First-principles data

| Compound | Space group | System | Theory | Remark | Result |
|---|---|---|---|---|---|
| cubic BaZrO3 (100)/cubic PbSe (100) interface | - | - | r2SCAN+rVV10 with HSE06 band edges | this method missed its lab check | conduction band offset (BaZrO3 relative to PbSe) 1.94 eV |
| In3ZnAsSe4 | P1, #1 | - | r2SCAN+rVV10 and r2SCAN | - | m* (hole polaron) 0.58 m₀ |
| BaPtSb | P63/mmc | - | r2SCAN+rVV10 | - | luminous transmittance T_lum for a 10 nm thin film 47 % |
| Al4SrBaO8 | Imm2, #44 | - | r2SCAN meta-GGA | signs depend on the cell's orientation | ionic contribution to the electro-optic coefficient r23 0.00 pm/V; ionic contribution to the electro-optic coefficient r33 -0.44 pm/V |
| ZnAu2Ba6 | Fmmm, #69 | 197Au Mössbauer spectroscopy | r2SCAN+rVV10 | - | QS(Au) 0.56 mm/s; Vzz(Au) 5.29 ×10²¹ V/m²; Au-site field-gradient asymmetry parameter 0.11 |
| NbNiSi2 | P4/nmm | - | r2SCAN+SOC | - | orbital moment per Nb atom (M ∥ c) 0.007 Bohr magnetons; μ_orb of Ni (spins ∥ a) 0.019 Bohr magnetons |
| tungsten trioxide (WO3) | P21/c, #14 | H_O center, Wyckoff position 4e (0.04, 0.54, 0.28), at the chemical potential limit most favorable to the defect | r2SCAN with HSE06 band edges | further charges may be stable | defect formation energy with EF halfway between the VBM and CBM 0.70 eV |
| IrIn3Na3O8 | R-3m, #166 | - | r2SCAN meta-GGA | - | magnitude of the Ir spin magnetic moment with spin-orbit coupling 0.03 Bohr magnetons; total spin moment M_spin with spin–orbit coupling (SOC) 0.07 μB per formula unit |
| Au2Pd3Ac | P6/mmm, #191 | - | r2SCAN meta-GGA | - | Vzz(Au) -32.4 ×10²¹ V/m²; Au-site field-gradient asymmetry parameter 0.00; magnitude of CQ(Au) 429 MHz; max. NQR freq. (Au) 214 MHz |
| P-421c Pd4Se(110) on Fm-3m PoO2(110) | - | - | r2SCAN+rVV10 with HSE06 band edges | this method failed a lab check: a barrier's change between two metals on one substrate | n-SBH 0.02 eV |
| PbHgNa2 | Cmcm, #63 | - | r2SCAN meta-GGA | - | magnitude of CQ(Hg) 392 MHz; max. NQR freq. (Hg) 198 MHz |
| Ir2Y2Si | C2/c, #15 | 193Ir Mössbauer spectroscopy | r2SCAN meta-GGA | - | QS(Ir) 6.17 mm/s; Vzz(Ir) 35.1 ×10²¹ V/m²; Ir-site field-gradient asymmetry parameter 0.94 |
| rhombohedral perovskite lanthanum aluminate | - | Si_Al-H_i associate | r2SCAN meta-GGA | - | metastable transition level ε(0/+1) measured from the VBM 2.35 eV |
| C3H10HgI3N | P21/c, #14 | - | r2SCAN+rVV10 | - | Vzz(Hg) -19.6 ×10²¹ V/m²; Hg-site field-gradient asymmetry parameter 0.95 |
| In5Bi3S12 | C2/m, #12 | holes in the valence band | r2SCAN+SOC | - | largest ratio of power factor to scattering time at 900 K 8.4 ×10¹⁰ W/(m K² s) |
| MnYb2H6 | Fm-3m, #225 | - | r2SCAN meta-GGA | - | per-atom electron population of the occupied H(1s) states 1.1; centre of gravity of the occupied H 1s states with respect to the Fermi energy -4.74 eV |
| ordered Ba1.5Sr0.5Zn | P4/mmm, #123 | - | r2SCAN meta-GGA | - | Vzz(Sr) -1.87 ×10²¹ V/m²; magnitude of CQ(Sr) 13.8 MHz; max. NQR freq. (Sr) 2.30 MHz; Vzz(Zn) 0.81 ×10²¹ V/m²; magnitude of CQ(Zn) 2.40 MHz; max. NQR freq. (Zn) 0.720 MHz |
| RuPdF6 | R-3, #148 | - | r2SCAN meta-GGA | - | 1D u_rms(Pd) at 0 K 0.038 Å; 1D u_rms(Ru) at 0 K 0.035 Å; 1D u_rms(F) at 0 K 0.064 Å |
| EuCdPb | P63mc | - | r2SCAN+U | - | paramagnetic Curie temperature θp -17 K |
| LiPdAu2O4 | C2/m | 197Au Mössbauer spectrum | r2SCAN meta-GGA | - | QS(Au) -2.71 mm/s; Vzz(Au) -25.3 ×10²¹ V/m²; Au-site field-gradient asymmetry parameter 0.20 |
| Au2GdLi | P63/mmc, #194 | 197Au Mössbauer spectroscopy | r2SCAN meta-GGA | - | QS(Au) -0.63 mm/s; Vzz(Au) -5.90 ×10²¹ V/m²; Au-site field-gradient asymmetry parameter 0.14 |
| barium tungstate (BaWO4) | P21/c, #14 | F_O center, on the 4e position, fractional coordinates 0.14, 0.75, 0.71 | r2SCAN with HSE06 band edges | further charges may be stable | transition level ε(0/+1) measured down from the CBM 1.19 eV |
| Na2UPuN4 | P2/m | - | r2SCAN meta-GGA | - | effective DOS Nv (T = 300 K) 1.3e+20 per cm³; separation of the two highest valence bands in the VBM spin channel 0.00 eV; energy offset to the valence-band maximum of the other spin channel 0.71 eV |
| NiPd6Cu5 | Cmmm | - | r2SCAN meta-GGA | - | average net Bader charge per Ni atom 0.42 e; average net Bader charge per Pd atom -0.28 e; average net Bader charge per Cu atom 0.25 e |